Compound; Space group; Theory; Mean atomic volume [A^3/atom]
AcInNb2O7; Amm2; DFT (r2SCAN); 16